Simulation summary

compound & symmetry & system & theory & remark & net spin magnetic moment per cell [μB] & highest spin moment of any atom [μB] \\
\hline
CdZn$_{3}$STe$_{3}$ & Pmm2 & $\mathrm{Sb_{Te}}$ center (next to 2 Cd and 2 Zn), 1 out of 12 & r²SCAN & doubtful: the moment doesn't fit the electron count, so bands are partly filled on this k-mesh & 0.778 & 0.193 \\